formula	symmetry	method	formation enthalpy [eV per atom]
monoclinic SnZnCaN2	P2_1/m	DFT (r2SCAN)	-0.53
orthorhombic Ni9Fe11Si12	Amm2	DFT (PBEsol)	-0.48